Computed values

At the transition-state theory on HSE06-D3(BJ)//r2SCAN+rVV10 level, the reaction O-H* + Ru(acac)3 → O-Ru(acac)2* + Hacac (Ru(acac)3 = tris(acetylacetonato)ruthenium) at a full inhibitor layer of bis(dimethylamino)dimethylsilane (bound by SiMe2(NMe2)2 + H* → SiC4H12N* + C2H7N; 2.1 per nm²) on amorphous SiO2 with 4.1×10¹⁴ OH/cm² (surface cell area 1.45 nm², p = 10 Pa) (remark: not checked against measurements; one patch of a glass that a learned potential made; the slab has a lower form; with estimated vibrations) shows a log10 of the rate constant of the reverse reaction in s⁻¹ at 250 °C of 7.9 and a log10 of the reactive sticking probability at 250 °C of -33.0.

At the transition-state theory on rev-vdW-DF2//r2SCAN+rVV10 level, the reaction MoCl5 → MoCl5* (between the inhibitors) at a full inhibitor layer of ethanol (bound by EtOH → C2H5O* + ½ H2; 6.7 per nm²), less one molecule per cell, on clean W(110) surface (surface cell area 1.48 nm², p = 10 Pa) (remark: not checked against measurements; each molecule is taken to wait as the bound ion; from a constrained structure, not a true saddle; the inhibitors move aside, over an unknown barrier; the reference layer relaxed to a lower form; the top may be a constrained point on the way into the layer; with estimated vibrations) shows a log10 of the rate constant of the reverse reaction in s⁻¹ at 400 °C of -6.6 and a log10 of the reactive sticking probability at 400 °C of -0.1.

At the transition-state theory on optB88-vdW//r2SCAN+rVV10 level, the reaction MoOCl4 → MoOCl3* + Cl* on bare TiN(100) (1.16 nm² cell, gas at 10 Pa) (remark: r2SCAN+rVV10 missed its lab check on sticking probabilities; other bonds change too) shows a log10 of the rate constant of the reverse reaction in s⁻¹ at 250 °C of 3.9.

According to transition-state theory on optB88-vdW//r2SCAN+rVV10, the reaction O-H* + Hf(OtBu)4 → O-Hf(OtBu)3* + tBuOH (Hf(OtBu)4 = tetrakis(tert-butoxo)hafnium) on amorphous HfO2 with 6.7×10¹⁴ OH/cm² (surface cell area 2.39 nm², p = 10 Pa) (remark: r2SCAN+rVV10 missed its lab check on sticking probabilities; includes a surface proton's move; one patch of a glass that a learned potential made) has a log10 of the rate constant of the reverse reaction in s⁻¹ at 250 °C of 11.3.

At the transition-state theory on optB88-vdW//r2SCAN+rVV10 level, the reaction MoCl5 → MoCl4* + Cl* at a full inhibitor layer of pivalic acid (bound by tBuCOOH → C5H9O* + O* + ½ H2; 2.6 per nm²) on bare Mo(110) (1.54 nm² cell, gas at 10 Pa) (remark: not checked against measurements; from a constrained structure, not a true saddle; other bonds change too; the inhibitors move aside, over an unknown barrier; the top may be a constrained point on the way into the layer; with estimated vibrations) shows a log10 of the rate constant of the reverse reaction in s⁻¹ at 400 °C of 5.9.

According to transition-state theory on r2SCAN+rVV10, the reaction MoOF4 → MoOF3* + F* on clean Ru(0001) surface (surface cell area 1.01 nm², p = 10 Pa) (remark: this method missed its lab check on sticking probabilities; a higher saddle may lie on the way) has a log10 of the rate constant of the reverse reaction in s⁻¹ at 250 °C of 8.8.